Simulation summary

Formula	Space group	System	Functional	Remark	Result
ordered Ba0.75Sr0.25	Fm-3m	-	DFT (r2SCAN)	-	near-Fermi-level density of states (DOS, window half-width ≈ 0.4 eV) 1.457 states/eV per atom; shear modulus (VRH average) 5.88 GPa; Young's modulus (Voigt–Reuss–Hill average) 14.51 GPa; alloy formation energy referenced to the Im-3m phases of strontium and barium 2.838 meV/atom; Poisson's ratio (Hill) 0.233
Hf2TiNb3N6	P3m1	neutral N vacancy (site 3 of 6), 48-atom cell, from the pure elements	DFT (PBE)	-	E_form 2.64 eV
rutile germanium dioxide(001) slab	P42/mnm	5.8 Å film	DFT-LDA	-	surface energy 1.59 J m-2
Ta3NbN4O4	Cm	Mo substituting for Ta (site 1 of 3), 1 in 12	DFT (r2SCAN)	doubtful: differences from other cells or methods may come from unequal k-meshes, smearings or other settings	largest local spin magnetic moment μ_spin 0.426 μ_B